Simulation summary

[PBEsol] Si: silicon with 1 As, 2 N and 1 H added, in charge state +1, structure 21ee03: energy relative to the starting structure = -0.38 eV